Simulation summary

Crystal; Symmetry; Case; Theory; Cleaving energy [J/m^2]
Ni5SiSe2; I4/mmm; nanosheet, thickness 1 layer; rVV10; 0.60
Sn2SSe3; P2/m; sheet, 1 layer; r2SCAN+D3(BJ); 0.29
diantimony trisulfide; P21/c; nanosheet, N = 4 layers; HSE06+D3; 0.25
PdNb2S4Se2; C2/m; sheet, 2 layers; r2SCAN+D3(BJ); 0.47
BiTeCl; P63mc; sheet, 1 layer; LDA; 0.27
zirconium disulphide; R-3m; nanosheet, N = 2 layers; r2SCAN+D3(BJ); 0.35
TiSnPtS6; R3; sheet, 3 layers; HSE06+D3; 0.26
Ag2RuBr6; R-3; sheet, 2 layers; BEEF-vdW; 0.19
ordered WS1.5Te0.5; C2/m; nanosheet, N = 4 layers; PET-MAD-S 1.6+D3(BJ) (machine-learned potential); 0.47
TaFeTe2; P3m1; nanosheet, N = 2 layers; r2SCAN+D3(BJ); 0.44
ZrTeS4; P2/m; nanosheet, thickness 1 layer; MACE-MPA-0+D3(BJ) (machine-learned potential); 0.28
PdZrWSe6; Cm; nanosheet, thickness 1 layer; rVV10; 0.47